Q: What does rev-vdW-DF2 give for VBr2I in Ama2 (spins parallel)?
A: The largest spin moment on one atom is 1.899 μB, the density of states within about 0.4 eV of the Fermi level is 0.641 states/eV per atom and the spin polarisation near the Fermi level is 87.35 %.

Q: What does DFT (PBEsol) give for tetragonal Y2ScInN4 in I-4m2?
A: The onset of strong absorption (10 per μm) is 1.746 eV, the reflectance at 589 nm is 33.13 %, the refractive index at 589 nm is 3.587, the extinction coefficient at 589 nm is 0.645, the refractive index at 193 nm is 2.347 and the extinction coefficient at 193 nm is 1.710.